| crystal | space group | case | method | remark | energy relative to the R3 order with 71% unlike pairs [meV/atom] |
|---|---|---|---|---|---|
| Bi2LiNbO6 | R3, no. 146 | R3 site ordering, fraction of unlike pairs = 67% | HSE12s | doubtful: it includes the strain energy of another functional's geometry | 65.15 |